r2SCAN meta-GGA gives substitutional Cu_Si at the coincidence boundary between B20 CoSi (001) and TaN (0001) in the WC structure with Ta termination (Si replaced by a solute atom 1.1 Å from the interface, coverage one solute per 1.54 nm², 8 and 21 surface cells matched, relative rotation 0°, TaN strained -0.5% and -1.5%) (remark: not checked against measurements; an idealized interface, with no sites tried inside the TaN; r2SCAN probably overstates its magnetism; the host has moments that may be an artifact; the interface was relaxed in a higher electronic state) a solute segregation energy, referenced to a substitutional site in bulk CoSi (negative values favour segregation) of -0.59 eV.